formula; symmetry; theory; result
NbTaGe2; Pmm2; DFT (LDA); "density of states within about 0.2 eV of the Fermi energy 0.366 states/eV per atom; mean Fermi velocity ⟨vF⟩ 6.451 10⁵ m/s"
NiFeSbCl; P3m1, #156; DFT-PBE; "density of states within about 0.2 eV of the Fermi energy 0.711 states/eV per atom; mean Fermi velocity ⟨vF⟩ 1.710 10⁵ m/s; spin polarization near EF -8.27 %; highest spin moment of any atom 2.676 μ_B"